DFT results

La2Ni2GeAs in No. 187, Ce incorporated on the La sublattice (Ce_La), substitution level 1/8; r2SCAN; energy of substitution: 0.18 eV